We ran HSE on Ca2Mg2AsS2Cl (space group Imm2) and found that its calculated VBM–CBM gap is 2.63 eV. We ran Stillinger-Weber (force field) on Cd2Hg2SeS2Te (space group Pm) and found that its frequency of the lowest Γ-point optical mode (negative values denote imaginary frequencies) is 51.48 1/cm. When ZrAl2Ge (space group I4/mmm) is calculated with GGA-PBEsol (remark: without LO-TO splitting), the highest phonon wavenumber at q = 0 (without LO–TO splitting) is 317 1/cm. We ran PET-OMAD-S (machine-learned potential) on InGa4As2N2Sb (space group Cm) and found that its formation energy per atom is -0.14 eV atom⁻¹. When CuSiS3 (space group Pmma) is calculated with r2SCAN+D3(BJ), the formation energy per atom is -0.51 eV atom⁻¹. We ran PET-OMat-S (machine-learned potential) on WPt3In2 (space group P4/mmm) and found that its bulk modulus B is 166 GPa. When TaV2SiC4 (space group P3m1) (-2% (10-10) biaxial strain) is calculated with GGA-PBEsol, the V/N is 11.3 Å³ per atom. We ran r²SCAN on Ga2AlBAs4 (space group P-42m) and found that its bulk modulus B is 85 GPa. When CrCoGe (space group P63/mmc) is calculated with WC, the net magnetic moment μ is 0.86 μB per atom. We ran r²SCAN on ordered Sn0.4Ge0.2Si0.4 (space group R-3m) and found that its V/N is 26.2 Å³ per atom. We ran HSE on Ta2CN (space group P3m1) (-3% (0001) biaxial strain) and found that its electronic density of states near the Fermi level (within about 0.2 eV) is 0.439 states/eV per atom, its average Fermi velocity is 4.513 10⁵ m/s, its strain energy is 26.26 meV/atom and its half-trace of the in-plane stress tensor (compression negative) is -10.86 GPa. When Te2SeSO8 (space group Cm) (+2% (010) biaxial strain) is calculated with GGA-PBEsol, the V/N is 15.8 Å³ per atom. When SrPdBr6 (space group R-3) is calculated with CAM-B3LYP, the calculated E_g (direct) is 4.524 eV. We ran LAK on rock-salt RaSe (space group Fm-3m) and found that its formation energy per atom is -2.18 eV atom⁻¹. When Sn2ReMoS8 (space group P3m1) is calculated with rVV10, the formation energy per atom is -0.36 eV atom⁻¹. When Hf2WPd (space group P4/mmm) (uniaxially strained by +3% along [110]) is calculated with TPSS, the electronic density of states near the Fermi level (within about 0.2 eV) is 0.716 states/eV per atom and the average Fermi velocity is 4.136 10⁵ m/s.